formula	space group	case	functional	remark	result
PdFe	No. 221	-	r2SCAN+rVV10	not the ground state; without LO-TO splitting	highest-frequency Γ mode without LO–TO splitting 184 cm⁻¹
Ag5InSnSb	Pmm2	-	PET-OMAD-S (machine-learned potential)	-	ΔHf 0.0 eV per atom
NaHgBr2	No. 166	-	LAK	-	D(E) averaged from about 0.2 eV below to about 0.2 eV above EF 1.008 states/eV per atom; mean Fermi speed 1.730 10⁵ m/s
defect chalcopyrite cadmium gallium selenide	-	-	mBJ	-	hole effective mass (harmonic mean over directions) 0.503 m_e
FeRu	No. 123	[100] axis strained uniaxially by -0.5%	PBEsol	doubtful	V/N 12 A^3/atom
gamma-copper(I) bromide	No. 216	+3% (001) biaxial strain, out-of-plane dimension fixed	PBEsol	-	strain energy Es 12.34 meV per atom; average in-plane stress (σxx + σyy)/2 (tensile > 0) 2.956 GPa
Sr2CaMoO6	Fm-3m	at 2 GPa	PBE	-	me* 0.82 m_e
ordered GaSe0.5S0.5	No. 187	-	LDA	-	V/N 22 A^3/atom
GaInAsSb	No. 160	-	LDA	-	V/N 28 A^3/atom
silver indium selenide (AgInSe2)	No. 129	(001)-plane biaxial strain: -3%	PBEsol	-	D(E) averaged from about 0.2 eV below to about 0.2 eV above EF 0.221 states/eV per atom; average in-plane stress (σxx + σyy)/2 (tensile > 0) -0.726 GPa
Sr2BiNbO6	No. 87	-	HSE06@PBE	-	calculated minimum direct energy gap 3.485 eV
InSbOF5	C2/m	+2.25% shear strain between [001] and [010]	PBEsol	doubtful	hole effective mass (harmonic mean over directions) 2.084 m_e